ordinary Ge-Ge bond near the interface between GeO2 and Ge(001) (model 2), located in Ge, interface 1 at a distance of 0.0 Å by HSE06 (remark: one site in one model; shallow levels aren't counted) → charge state of lowest formation energy over the whole Ge band gap 0.00 e
antiferrodistortive SrTiO3, Ag-for-Ti substitution, total spin moment of 1 μB in the 0 charge state and 2 μB in the -1 charge state by HSE06 (remark: one charge is never the lowest (negative U); depends on the cell's size; may include a distortion of the host itself; such values missed their lab check) → FWHM at 0 K of the luminescence from electron capture by a centre of charge 0 0.60 eV